Simulation summary

compound	space group	functional	result
trigonal IrPbRbCl6	P-31c	r2SCAN+rVV10	iridium 5d band centre (filled states only, valence band top at zero) -2.30 eV; n(Cl 3p) per atom summed over filled states 5.4; chlorine 3p band centre (filled states only, valence band top at zero) -3.16 eV
orthorhombic MgSnN2 (magnesium tin nitride)	Pna21	r2SCAN + SOC	valence-band spin-splitting energy 2 meV; coefficient α of the SOC-induced valence-band spin splitting 0.05 eV Å; conduction-band spin splitting 0.00 meV